Computed values

Sc2(CN2)3 (scandium carbodiimide) [R-3c, No. 167] | HSE06 | ε∞ 3.98 | refractive index 1.99 | optical birefringence 0.651 | below-gap reflectance 0.110 | αe 17.6 Å³ per formula unit
K3Tl3SnO8 (potassium thallium tin oxide) [R-3m, No. 166], at a temperature of 300 K | r2SCAN | size of cubic forces relative to harmonic forces in per cent for classical thermal motion 19 | four-phonon share of heat-carrying phonon scattering in per cent 6 | percentage contribution of tunneling to thermal conductivity 11
LiP (lithium monophosphide) [P21/c, No. 14] | r2SCAN with spin–orbit coupling (remark: The undoped crystal's own electrons and holes change the coefficient by 10 μV/K or more up to 10¹⁸ per cm³ at 900 K, and the second set's often at heavier doping and lower temperature too. Those values hang on the gap, and on giving electrons and holes the same relaxation time. r2SCAN usually makes a gap too narrow. HSE06 gives these bands a gap of 1.49 eV) | S (undoped, τ ∝ 1/DOS, 600 K) -547 μV K⁻¹ | S (undoped, τ ∝ 1/DOS, 900 K) -288 μV K⁻¹
BaAl4S7 [Pmn21], holes | HSE06 with spin–orbit coupling | Seebeck coefficient (1e+18 cm⁻³ doping, 900 K) 723 μV K⁻¹ | Seebeck coefficient (1e+19 cm⁻³ doping, 900 K) 525 μV K⁻¹ | Seebeck coefficient (1e+20 cm⁻³ doping, 900 K) 327 μV K⁻¹ | Seebeck coefficient (1e+21 cm⁻³ doping, 900 K) 138 μV K⁻¹